Simulation summary

## monoclinic HfO2, hydrogen interstitial complexed with indium at the hafnium position, N↑ − N↓ equivalent to 1 μB at q = +1 and 0 μB at q = 0
DFT-HSE06 results
remark: the host itself traps this carrier about as well
(0/+) charge transition level above the VBM: 0.40 eV
(0/+) charge transition level below the CBM: 5.32 eV

## ferroelectric LiNbO3 (space group R3c), K on Nb's site
r2SCAN with HSE06 band edges results
remark: the host's gap is unsure; the carriers probably lie mostly on the host's atoms
(4-/2-) charge transition level above the VBM: 2.19 eV
(4-/2-) charge transition level below the CBM: 2.84 eV

## wurtzite BeO (space group P63mc), vacancy of Be, net spin 3 μB at charge +1 and 2 μB at charge 0
DFT-HSE06 results
(0/+) charge transition level above the VBM: 1.19 eV
(0/+) charge transition level below the CBM: 8.37 eV

## tetragonal ZrO2, silver at the zirconium position
DD-RSH-CAM results
remark: less sure for a partly filled d or f shell
(2-/+) charge transition level above the VBM: 2.28 eV
(2-/+) charge transition level below the CBM: 4.35 eV

## As2Se3 (space group C2/m), Au on As's site, on the 4i site with 3 Se neighbours at a mean 2.47 Å
r2SCAN+rVV10 with HSE06 band edges results
remark: a lower state may be missing; spin-orbit coupling matters here, and is left out; less sure for a partly filled d or f shell; a charge may not be stable; this method missed its lab check
(0/2+) charge transition level above the VBM: 0.23 eV
(0/2+) charge transition level below the CBM: 0.83 eV

## c-Si, tellurium at a substitutional site complexed with gold at a substitutional site, most stable configuration of each charge state
DD-r2SCAN results
remark: the spin is unsure
(0/+) charge transition level above the VBM: 0.44 eV
pressure coefficient of the energy separation from the VBM up to the (+1/0) level: 2 meV/GPa
d[E_C − ε(+1/0)]/dP: -19 meV/GPa

## ordered Mg0.5Zn0.5O (space group #26), cobalt at the zinc position, alloy with ordered site occupancies
DD-RSH-CAM results
remark: less sure for a partly filled d or f shell; the host's gap may be too wide; this method missed its lab check
(0/+) charge transition level above the VBM: 2.76 eV
(0/+) charge transition level below the CBM: 2.98 eV

## rhombohedral LaAlO3 (space group R-3c), Ca on La's site next to F on O's site, in its lowest form at each charge
HSEsol results
remark: not checked against measurements
(0/+) charge transition level above the VBM: 0.10 eV

## YAG (Y3Al5O12) (space group Ia-3d), Li on Al's site, on the 24d site with 4 O neighbours at a mean 1.77 Å
r2SCAN with HSE06 band edges + a polaron self-interaction correction results
remark: the host's gap may be too narrow; the carriers probably lie mostly on the host's atoms
(2-/-) charge transition level above the VBM: 2.15 eV
(2-/-) charge transition level below the CBM: 4.11 eV

## ordered Sc0.125Al0.875N (space group #8), gold at the scandium position, alloy with ordered site occupancies
DD-RSH-CAM results
remark: spin-orbit coupling matters here, and is left out; less sure for a partly filled d or f shell
(0/+) charge transition level above the VBM: 2.02 eV
(0/+) charge transition level below the CBM: 3.99 eV
(-/0) charge transition level above the VBM: 2.76 eV
(-/0) charge transition level below the CBM: 3.25 eV
(2-/-) charge transition level above the VBM: 3.34 eV
(2-/-) charge transition level below the CBM: 2.67 eV

## zinc-blende ZnTe, gadolinium at the zinc position
DFT-HSE06 results
remark: spin-orbit coupling matters here, and is left out; this method missed its lab check; 4f levels left out
(0/+) charge transition level above the VBM: 1.92 eV
(0/+) charge transition level below the CBM: 0.41 eV

## extra W atom in PSG with P:Si = 1:8, average of the lowest-energy sites of the cells
DFT-r2SCAN results
remark: not checked against measurements; the glass is a bond-switching model
(2+/3+) charge transition level above the VBM: 0.62 eV
(+/2+) charge transition level above the VBM: 1.08 eV
(0/+) charge transition level above the VBM: 1.94 eV

## InAl3As4 (space group P-43m), interstitial C, an ordered alloy
G0W0 from r2SCAN + r2SCAN relaxation energies results
remark: a lower state may be missing; not converged with the cell's size; not checked against measurements
(0/+) charge transition level above the VBM: 0.93 eV
(-/0) charge transition level above the VBM: 1.45 eV

## hexagonal La2O3 (space group P-3m1), Co on La's site
r2SCAN with HSE06 band edges results
remark: less sure for a partly filled d or f shell; r2SCAN misplaces the host's 4f levels; the host's gap may be too narrow; this method missed its lab check
(+/3+) charge transition level above the VBM: 0.81 eV
(+/3+) charge transition level below the CBM: 4.48 eV
(0/+) charge transition level above the VBM: 1.56 eV
(0/+) charge transition level below the CBM: 3.72 eV
(-/0) charge transition level above the VBM: 2.43 eV
(-/0) charge transition level below the CBM: 2.86 eV

## hafnon (HfSiO4), tantalum at the silicon position
r2SCAN with HSE06 band edges results
remark: spin-orbit coupling matters here, and is left out; less sure for a partly filled d or f shell; an unsure finite-size correction; the carriers may be the host's own; a charge may not be stable; the host's gap may be too narrow; this method missed its lab check
(5-/4-) charge transition level above the VBM: 6.92 eV
(5-/4-) charge transition level below the CBM: 0.32 eV

## wurtzite GaN (space group #186), indium at the gallium position complexed with fluorine at the nitrogen position, most stable configuration of each charge state
DFT-r2SCAN results
remark: not checked against measurements
(0/2+) charge transition level above the VBM: 1.78 eV
pressure coefficient of the energy separation from the VBM up to the (+2/0) level: -7 meV/GPa
d[E_C − ε(+2/0)]/dP: 43 meV/GPa

## Si on Se's site in free-standing monolayer 1T-HfSe2
DFT-HSE06 results
remark: a charge is only barely stable; such values missed their lab check
(+/2+) charge transition level above the VBM: 0.67 eV
(+/2+) charge transition level below the CBM: 0.69 eV
ε(+2/+1) − E_vac: -5.46 eV
(0/+) charge transition level above the VBM: 0.78 eV
(0/+) charge transition level below the CBM: 0.58 eV
ε(+1/0) − E_vac: -5.35 eV

## tetragonal TiSrO3 (space group #140), aluminum at the titanium position, N↑ − N↓ equivalent to 1 μB at q = 0 and 0 μB at q = -1
HISS results
remark: one charge is never the lowest (negative U); depends on the cell's size; the host itself traps this carrier about as well; may include a distortion of the host itself; this method missed its lab check
(-/0) charge transition level above the VBM: 0.75 eV
(-/0) charge transition level below the CBM: 3.31 eV

## rutile GeO2 (space group #136), oxygen vacancy complexed with antimony at the germanium position, most stable configuration of each charge state
DFT-HSE06 results
remark: the pair may not be bound; not checked against measurements
(+/3+) charge transition level above the VBM: 1.22 eV
pressure coefficient of the energy separation from the VBM up to the (+3/+1) level: -11 meV/GPa
d[E_C − ε(+3/+1)]/dP: 64 meV/GPa

## single interstitial Al atom in a-As2Se3, average of the lowest-energy sites of the cells
DFT-r2SCAN results
remark: not checked against measurements; a learned potential made the glass; the guest binds to a flaw of the glass in some cells; a charge between them is left out, as it didn't stay on the guest
(+/3+) charge transition level above the VBM: 0.02 eV

## free-standing 2H-WS2 monolayer with Zn at the S site
r2SCAN+rVV10 + SOC results
remark: such values missed their lab check
(0/+) charge transition level above the VBM: 0.06 eV
(0/+) charge transition level below the CBM: 1.65 eV
ε(+1/0) − E_vac: -5.66 eV
(-/0) charge transition level above the VBM: 1.35 eV
(-/0) charge transition level below the CBM: 0.36 eV
ε(0/-1) − E_vac: -4.37 eV

## Zn2SnO4 (space group P4122), Li on Zn's site, on the 4a site with 6 O neighbours at a mean 2.12 Å
r2SCAN with HSE06 band edges + a polaron self-interaction correction results
remark: may be too deep; the host's gap may be too narrow; the carriers probably lie mostly on the host's atoms; this method missed its lab check
(-/0) charge transition level above the VBM: 0.87 eV
(-/0) charge transition level below the CBM: 2.40 eV

## Sn_W with an adjacent Se vacancy in freestanding single-layer 2H-WSe2
DFT-HSE06 results
remark: a charge is only barely stable; such values missed their lab check
(0/+) charge transition level above the VBM: 0.13 eV
(0/+) charge transition level below the CBM: 1.94 eV
ε(+1/0) − E_vac: -5.34 eV

## wurtzite AlN, nitrogen–aluminum divacancy, net magnetization 1 μB (q = +3), 0 μB (q = +2), metastable geometry for q = +2
DFT-r2SCAN results
remark: the spin is unsure; may be a broken-symmetry spin state; one charge would lose its carrier to a band; this method missed its lab check
(2+/3+) charge transition level above the VBM: -0.19 eV
(2+/3+) charge transition level below the CBM: 5.10 eV

## ceria (CeO2), cobalt interstitial
DD-RSH-CAM results
remark: a lower state may be missing; less sure for a partly filled d or f shell; r2SCAN misplaces the host's 4f levels; this method missed its lab check
(2+/4+) charge transition level above the VBM: 0.89 eV
(2+/4+) charge transition level below the CBM: 4.25 eV
(+/2+) charge transition level above the VBM: 4.31 eV
(+/2+) charge transition level below the CBM: 0.83 eV

## zinc-blende BP, silver interstitial
r2SCAN with HSE06 band edges + a hydrogenic model with r2SCAN's band mass results
remark: a lower state may be missing; less sure for a partly filled d or f shell
(0/+) charge transition level above the VBM: 1.91 eV
(0/+) charge transition level below the CBM: 0.06 eV

## rhombohedral Bi2Se3 (space group R-3m), interstitial Zn
HSE06 + a hydrogenic model with r2SCAN's band mass results
remark: a lower state may be missing; spin-orbit coupling matters here, and is left out; this method missed its lab check
(+/2+) charge transition level above the VBM: 0.84 eV
(+/2+) charge transition level below the CBM: 0.00 eV
(0/+) charge transition level above the VBM: 0.84 eV
(0/+) charge transition level below the CBM: 0.00 eV

## bixbyite In2O3 (space group #206), molybdenum at the indium position complexed with gallium at the indium position, most stable configuration of each charge state
DD-r2SCAN results
remark: its two charges lie on unlike sites or axes; not checked against measurements
(2+/3+) charge transition level above the VBM: 1.89 eV
pressure coefficient of the energy separation from the VBM up to the (+3/+2) level: -25 meV/GPa
d[E_C − ε(+3/+2)]/dP: 61 meV/GPa

## B4 ZnO, ruthenium at the zinc position, N↑ − N↓ equivalent to 5 μB at q = +1 and 4 μB at q = 0
DFT-r2SCAN results
remark: one charge would lose its carrier to a band; this method missed its lab check
(0/+) charge transition level above the VBM: 1.48 eV
(0/+) charge transition level below the CBM: -0.22 eV

## MgZnSe2 (space group P-4m2), interstitial Na, an ordered alloy
HSE06 + a hydrogenic model with r2SCAN's band mass results
remark: a lower state may be missing; the host's gap may be too narrow; this method missed its lab check
(0/+) charge transition level above the VBM: 2.90 eV
(0/+) charge transition level below the CBM: 0.04 eV

## cubic Y2O3, silicon at the yttrium position complexed with hafnium at the yttrium position, most stable configuration of each charge state
DFT-r2SCAN results
remark: its two charges lie on unlike sites or axes; not checked against measurements
(-/0) charge transition level above the VBM: 4.26 eV
pressure coefficient of the energy separation from the VBM up to the (0/-1) level: 55 meV/GPa
d[E_C − ε(0/-1)]/dP: -28 meV/GPa

## α-Al2O3, vanadium at the aluminum position, N↑ − N↓ equivalent to 2 μB at q = 0 and 3 μB at q = -1
DFT-HSE06 results
(-/0) charge transition level above the VBM: 5.09 eV
(-/0) charge transition level below the CBM: 3.03 eV